First-principles data

With PBEsol, we obtain for GaSeS (space group P1) an electron effective mass of 0.23 electron masses.

With SevenNet-0 (machine-learned potential), we obtain for intermetallic Mg₄PdCu₃ (space group P4/mmm) a shear modulus (Hill average) of 22.31 GPa, a Young's modulus (Hill average) of 61.17 GPa, an elastic constant C11 of 120.6 GPa, an elastic constant C12 of 40.84 GPa, an elastic constant C13 of 74.23 GPa and an elastic constant C33 of 90.84 GPa.

Calculations on Y₄BiSb₃ (yttrium bismuth antimonide) (space group Cmmm) (at 1 GPa) with r²SCAN yield a density of states within about 0.2 eV of the Fermi level of 0.113 states/eV per atom.

With PBEsol, we obtain for InZrCu4 (space group F-43m) a volume of 14.3 Å³ per atom.

Calculations on AlCOY (space group R3̄m) with PBEsol yield an elastic constant C13 of 103.2 GPa, an elastic constant C33 of 274.1 GPa, an elastic constant C44 of 112.3 GPa, a Poisson's ratio (Hill average) of 0.227, a longitudinal speed of sound in a polycrystal of 8.236 km/s and a transverse speed of sound in a polycrystal of 4.897 km/s.

Calculations on Ca4AgSnN2 (space group Amm2) (+1.2% uniaxial strain along [001]) with r²SCAN yield a density of states within about 0.2 eV of the Fermi level of 0.251 states/eV per atom, an energy relative to the unstrained cell of 0.617 meV/atom and a uniaxial stress, positive in tension of 0.768 GPa.

Calculations on Ti2Ir2Co2ZnGa (space group P-4m2) with PBEsol yield a volume of 13.1 Å³ per atom.

With PBEsol, we obtain for NiAgPd2In2 (space group P3m1) (on the lattice of NiAgCu2In2) a bulk modulus of 191 GPa.

With HSE06+D3(BJ), we obtain for O₈Se₃Te (space group Pm) (under uniaxial strain of +2% in the [010] direction) a calculated band gap of 4.69 eV.

With PBEsol, we obtain for Zr₃NbAl₂C₂ (zirconium niobium aluminum carbide) (space group P6̄m2) a density of states within about 0.4 eV of the Fermi level of 0.422 states/eV per atom and an energy relative to the P3m1 order of 2.454 meV/atom.

Calculations on Mg₃Pb₃Se₅Te (space group P3m1) (same cell size and shape as Mg₃Cd₃Se₅Te) with PBEsol yield a calculated smallest direct gap of 1.136 eV.

With rVV10, we obtain for C₇H₆N₄Se₃ (space group P1̄) a lowest optical phonon at the zone centre (negative if imaginary) of 23.03 cm⁻¹.